Ti₂Te₃ (space group R3̄, No. 148) (+3% biaxial strain in the (10-10) plane) was studied in r²SCAN+D3(BJ)-ATM, where its calculated bandgap equals 0.00 eV.
Within DFT-r2SCAN, Ni₂CoIrSc₄ (space group R3̄m, No. 166) is found to have a density of states within about 0.2 eV of the Fermi energy of 0.595 states/eV per atom.
ordered Sn₀.₇₅Si₀.₂₅O₂ (space group I4̄2m, No. 121) (on the lattice of Zr3SiO8) was studied in DD-RSH-CAM, where its calculated direct gap E_g,dir equals 4.183 eV.
Within AM05, Rh4NiSi2 (space group R-3m) is found to have a density of states within about 0.2 eV of the Fermi energy of 0.769 states/eV per atom.
Within DFT-r2SCAN, Nb3Ir (space group Pm-3n) (+2.4% biaxial strain in the (111) plane) is found to have a unit cell dimension a of 5.190 Å, a D_calc of 11.20 g/cm^3, an average nearest-neighbor distance of 2.661 Å, a d_min(Nb–first shell) of 2.595 Å, a maximum first-shell bond length around niobium of 3.211 Å and a lattice strain perpendicular to the (111) planes of -2.352 %. When unstrained Nb3Ir (A15, Pm-3n) is measured, a = 5.135 Å. When unstrained Nb3Ir (Pm-3n) is measured, the density is 11.52 g/cm³.
Within DFT-r2SCAN, Zn₁₂Cr (space group Im3̄, No. 204) (remark: not the ground state; doubtful) is found to have a lowest zone-center optical phonon frequency (negative if imaginary) of 50.94 1/cm.
IrCrHf₂ (space group P4/mmm, No. 123) was studied in r²SCAN+SOC, where its density of states within about 0.2 eV of the Fermi energy equals 0.576 states/eV per atom, its largest local spin magnetic moment μ_spin equals 1.688 μB and its highest atom-resolved orbital moment m_L in absolute value equals 0.048 μB.
Within DFT (LDA), AgSb₂Te₄ (space group R3̄m, No. 166) (remark: doubtful) is found to have a density of states within about 0.2 eV of the Fermi energy of 0.480 states/eV per atom.